Computed values

Within r2SCAN meta-GGA, orthorhombic Ba2Pt5Ga4 (space group Fmmm) is found to have a real relative permittivity (n² − k²) at 633 nm of -6.3 and an Im(ε) at 633 nm of 11.
tetragonal CuSn2 (space group I4/mcm) was studied in r2SCAN meta-GGA, where its mean Bader charge on copper atoms equals -0.18 e and its mean Bader charge on tin atoms equals 0.09 e.
monoclinic Sr2La6Cu3IrO16 (space group C2/m) was studied in r2SCAN+U, where its energy above the hull (EAH) equals 36 meV atom⁻¹, its density ρ equals 7.10 g/cm^3 and its ΔE_f with SOC equals -2.755 eV/atom.
Within r2SCAN meta-GGA, cubic ScRuGa2 (space group Fm-3m) is found to have a mean Bader atomic volume of scandium of 10.3 Å3, a mean Bader atomic volume of ruthenium of 20.2 Å3 and a mean Bader atomic volume of gallium of 15.3 Å3.